With DFT (PBEsol), we obtain for Rb2Pd3Se4 (#70) a theoretical band gap of 0.85 eV. With DFT (PBEsol), we obtain for RuCo2Si6 (P-3m1) a theoretical band gap of 0.00 eV.